Computed values

We ran HSE06 on the Si_{Hf}–W_{Hf} complex in m-HfO2 (total magnetization (μB): 1 for q = +1, 2 for q = 0, metastable minimum for q = 0) and found that its mass-weighted displacement ΔQ between charge states +1 and 0 is 1.79 amu^½ Å and its largest shift in atomic position between the relaxed +1 and 0 charge states is 0.16 Å. We ran r2SCAN on r2SCAN+rVV10 geometries on a C atom (bonded to 2 N, and to Si of the surface) of intact adsorbed 1,3-dimethylimidazol-2-ylidene on F-terminated amorphous SiO2 (4.1 F nm⁻²) (surface coverage 0.69 nm⁻²) (remark: one small patch, and a learned potential made the glass; the surface is metastable, as it has a lower form) and found that its ground-state QTAIM charge of C is 0.61 e, its Bader atomic charge q(C) in the core-hole final state, hole charge counted is -0.22 e and its adsorbate's uptake of Bader electrons in response to core ionisation (overstates the charge transfer) is 0.18.